First-principles data

## a-C:H with 36 at.% H (modeled as C₉₆H₅₄), one Ar atom, saddle point at a single cell's diffusion bottleneck, whose center is 1.46 Å from the closest atom of the guest-free glass, closest contact d(Ar–H) = 1.93 Å
r²SCAN+rVV10 results
remark: the glass is a bond-switching model
Bader charge of Ar: -0.02 e
largest displacement of an atom of the glass: 0.85 Å
strain energy of the glass: 0.85 eV

## carbon-bridged OSG (SiCOH) with bridging CH₂:O = 1:3 (model Si₃₂C₁₆O₄₈H₃₂), one Ar atom, at rest in the lowest-energy site of one cell, centered 2.75 Å from the nearest atom of the pristine glass, shortest contact Ar–H 2.85 Å
r²SCAN+rVV10 results
remark: the glass is a bond-switching model
Bader charge of Ar: 0.00 e
largest displacement of an atom of the glass: 0.13 Å
strain energy of the glass: 0.00 eV

## SiOₓ (amorphous, x = 1.75, cell formula Si₄₀O₇₀), one Ar atom, TS geometry at one supercell's bottleneck, ringed by 8 Si and 7 O atoms and centred 2.54 Å from the nearest atom of the empty host, with a closest Ar–O contact of 2.77 Å
r²SCAN+rVV10 results
remark: the glass is a bond-switching model
Bader charge of Ar: 0.00 e
largest displacement of an atom of the glass: 0.29 Å
strain energy of the glass: 0.19 eV

## P2O5-SiO2 glass with an atomic ratio Si:P of 8:1 (model composition Si₃₂P₄O₇₄), one Ar atom, TS at one cell's bottleneck, 9 Si/1 P/10 O ring, center 2.23 Å from nearest undisplaced glass atom, min. contact Ar–O 2.70 Å
r²SCAN+rVV10 results
remark: the glass is a bond-switching model
Bader charge of Ar: 0.00 e
largest displacement of an atom of the glass: 0.67 Å
strain energy of the glass: 0.57 eV

## hydrogenated amorphous silicon carbonitride (SiCN:H) with 21% H (modelled as Si46N32C26H28), one Ar atom, at one cell's bottleneck, in a ring of 11 Si, 5 C and 6 N atoms, centred 1.69 Å from the nearest atom of the undisturbed glass, closest contact Ar to H 2.24 Å, at the transition state
r²SCAN+rVV10 results
remark: the glass is a bond-switching model
Bader charge of Ar: -0.02 e
largest displacement of an atom of the glass: 0.75 Å
strain energy of the glass: 0.48 eV